DFT (PBEsol) predicts that a Li-on-Ge substitution in a sheet of GeTiO3 (substitution level 1/6) has a total magnetization of the cell of 1 Bohr magnetons and a largest local magnetic moment (spin contribution) of 0.299 Bohr magnetons.
AM05 predicts that CoCu (space group C2/m, No. 12) has a net magnetic moment μ of 0.76 μ_B/atom.
RPBE gives MgZn3S4(11-20) surface (space group P3m1, No. 156) (film thickness 7.7 Å) (remark: doubtful: it includes the strain energy of another functional's geometry) a surface energy σ of 0.34 J m⁻².
PBE+D3(BJ) gives a two-dimensional crystal of InGaSeTe (space group P3m1, No. 156) (4-layer slab) (remark: doubtful) an electron affinity of 4.29 eV.
DFT (r2SCAN) gives a neutral Ag vacancy in Ag (space group Fm-3m) (27-atom cell, from the pure elements) an E_f of 0.94 eV. In the lab, Ag (Fm-3m) shows a vacancy formation energy of 1.09 eV (near the melting point, equilibrium measurements).
DFT (PBE) gives a Hg-on-Al substitution in ScZnAlO4 (space group R3m, No. 160) (substitution level 1/4) (remark: doubtful: it includes the strain energy of another functional's geometry) a substitution energy of 8.05 eV.
DFT (PBEsol) predicts that a neutral N vacancy (site 8 of 8) in SnGe2Si3N8 (space group Pm, No. 6) (28 atoms/cell) (remark: doubtful) has a total magnetization of the cell of 0.499 Bohr magnetons and a largest local magnetic moment (spin contribution) of 0.062 Bohr magnetons.
PBE+D3 predicts that a sheet of 2H-SnS2 (space group P-3m1) (5 layers) has a me* of 0.37 m0.
DFT (PBE) gives BaSrHfZrO6(100) surface (space group I-4, No. 82) (film thickness 8.8 Å) an ionization potential of 5.73 eV.
LAK predicts that a sheet of GeBi2Se2Te2 (space group R3m) (1 layer) (remark: doubtful) has an electron affinity of 4.39 eV.
DFT (r2SCAN) predicts that neutral O in an interstitial position in CaRh2 (space group Fd-3m, No. 227) (Ca-rich limit, 24-atom supercell) has an E_f of -1.48 eV.
DFT (PBE) predicts that Ge2SiC (space group P3m1) has a cell parameter a of 3.596 Å and a cell parameter along the c axis of 6.087 Å.